Simulation summary

Cu3PS4 (space group I-42m)
functional: HSE12
theoretical band gap: 2.6 eV